Calculated properties

Q: What does optB88-vdW//rev-vdW-DF2 give for the elementary step HCOOH(ad) → COOH(ad) + H(ad) on acac-modified Ir(211) (ligand density 1.6 nm⁻²) (1.82 nm² cell, acac: acetylacetonate) (remark: not checked against measurements; the layer rearranges into a lower form than its reference; the layer has a lower arrangement that the search missed; the search may have missed a lower arrangement of the layer)?
A: The reaction energy for separately adsorbed reactants and products is -1.11 eV.

Q: What does RPBE give for Ru substituting for Sc at the coincidence interface of Al3Sc(111) with N-terminated wurtzite AlN(000-1) (one solute atom per 1.16 nm², matched at 4:13 surface cells, rotated by 13.9°, AlN strained by 3.2% and 3.2%) (remark: the same calculation in r2SCAN missed its lab check; an idealized interface, with no sites tried inside the AlN; the fracture surfaces are metastable; the conductor would break within itself first)?
A: The solute-induced change in the work of separation per solute atom in the Rice-Wang model, solute on the Al₃Sc side after fracture (negative = embrittling) is -0.33 eV.

Task: estimate the result of a mean-field microkinetic model on rev-vdW-DF2 (worse than guessing on published processes) for thermal ALD of CuAl2 on Al-terminated θ-CuAl2(001) from [CuCl]3, then Al(CH3)3, then H2 (doses: 10 Pa for 2 s then 100 Pa for 10 s then 100 Pa for 10 s, with 5 s purges) (remark: this model missed its lab check; growth may be false or begin too cold, as the functionals may put it too far downhill; growth from the precursor alone may be false; saturation is unsure, as dense layers rebuild the surface; no growth of CuAl2, with solid C favoured; not yet steady; a gap in growth may be false, as a full layer can jam in the model).
Answer: net Cu atom uptake per ALD cycle at 200 °C 0.10 atoms/nm²

Task: estimate the r2SCAN+rVV10 result for the reaction La-O + HBr → La-Br + H-O of one molecule with one La-O bond in La₂O₃ (amorphous) (at one 2.46 Å bond picked as typical, with the attacked La bonded to 7 O, and the leaving O to 4 La at angles of 104°, 106° and 135° to the bond, in the product) (remark: a learned potential made the glass; other bonds change too; the molecule falls apart with no barrier; the attacked bond doesn't fully break).
Answer: Bader charge on La at the site of attack 2.09 e, partial charge (Bader) on the leaving O -1.33 e, net Bader charge on the reacting molecule's Br -0.73 e and AIM charge on the hydrogen atom being transferred 0.55 e

Task: estimate the BEEF-vdW on rev-vdW-DF2 geometries result for an ordered monolayer of the amine C4H11N (R-NH2 → RNH2*, R = butyl) on bare Ag(111) surface (3.97 molecules per nm², 2 per cell) (remark: not checked against measurements; not every molecule is bonded to the surface).
Answer: grafting energy per molecule from the vapour onto the ungrafted surface (favourable when negative) -0.53 eV

Q: What does B3LYP-D4/C-PCM give for the initial intermediate in aqueous-phase Zr–O bond breaking by H₃PO₄ in the Zr(OH)₃–OZr(OH)₃ cluster model of ZrO₂ (2 further explicit waters, etchant at 1 mol/L, a path on which the metal first binds the new group; at this point: with the bond whole and a new group other than water on the metal)?
A: The length of the Zr–O bond to the leaving group is 2.014 Å.

Q: What does HSE06 on r2SCAN geometries give for a Ga atom (bonded to 4 O at 1.82 to 1.89 Å) (the higher in coupling of 2 such) in a-InGaO (In:Ga = 3:1) (defect-free, quenched sample 6) (remark: such values missed their lab check; a learned potential made the glass; the sign means little, as η is near 1)?
A: The nuclear quadrupole coupling constant C_Q of ⁷¹Ga is 25.9 MHz.

Task: estimate the r2SCAN+rVV10 result for hexafluorobutadiene adsorbed on hydroxylated monoclinic HfO2(001), with 7.6 bridging OH per nm² (coverage 0.95 per nm², intact) (remark: at best metastable, as a reacted form is lower in r2SCAN+rVV10).
Answer: surface deformation energy 1.58 eV, adsorbate deformation energy 3.15 eV, E_int between the deformed adsorbate and surface -5.52 eV and nonlocal vdW term of the adsorption energy -0.54 eV

Task: estimate the r2SCAN+rVV10 result for the band of the bend of CH bonded to two C and Ru (the 5th highest in wavenumber of 6 such; 2 modes per cell) at the reacting site after the step O-H* + RuCpEt(CO)2 → O-Ru(C5H5)(CO)2* + C2H6 on OH-terminated α-cristobalite SiO₂(101) with 4.9 single Si-OH groups per nm² (1.6 nm² cell) (remark: such values missed their lab check in r2SCAN+rVV10; the product may have lower forms).
Answer: lowest harmonic normal-mode frequency within the band 938 1/cm and ν̃_harm of the band's highest-wavenumber component 950 1/cm

Q: What does r2SCAN+rVV10 give for the etch step (*Ge)2GeBr2 + Br(g) → (*Ge)GeBr3 + *Ge• (Br• breaking the Ge-Ge back bond; once the site has reacted with 1 HBr) on Ge(100)-(2×1) passivated with one H per dimer atom (two per dimer) (1.28 nm² cell) (remark: its electronic state is in doubt; the saddle covers only part of the step; without the halogen atom's spin-orbit coupling)?
A: The ZPVE correction to the saddle-point energy relative to isolated reactants is 0.00 eV.

Q: What does rev-vdW-DF2//r2SCAN+rVV10 give for the reaction O-H* + Ti(C5Me5)(OMe)3 → O-Ti(C5Me5)(OMe)2* + MeOH (first ligand exchange) on hydroxylated α-Al₂O₃ (0001) with a bridging OH density of 15.3 nm⁻² (1.37 nm² cell) (remark: not checked against measurements; other bonds change too)?
A: The reaction energy from separated reactants to separated products is 0.08 eV, the ΔE_rxn from separated reactants to products still adsorbed on the surface is -0.66 eV and the energy required to desorb the gaseous product is 0.74 eV.

Q: What does r2SCAN+rVV10 give for hydroxylated m-ZrO₂(001) (7.5 bridging OH nm⁻²) after exchange of 7.5 OH nm⁻² for F (1.07 nm² cell)?
A: The valence band edge of the top half of the slab, referenced to the vacuum level is -8.00 eV and the CBM of the slab's upper half vs. vacuum is -3.56 eV.